DFT results

Q: What does r2SCAN give for the (111) surface of Mg2C (Fm-3m) (ending in Mg over C, from the bulk band edges)?
A: The valence band maximum below the vacuum level is 3.1 eV.

Task: estimate the r2SCAN+rVV10 result for the neutral potassium vacancy in PdK$_{4}$P$_{2}$S$_{8}$ (P$\bar{1}$, No. 2) (2i, frac. coords. 0.3 0.33 0.14, μ_K at the K-rich limit).
Answer: formation energy of the unrelaxed defect 4.08 eV and ΔM$_{tot}$ 0.9 μ_B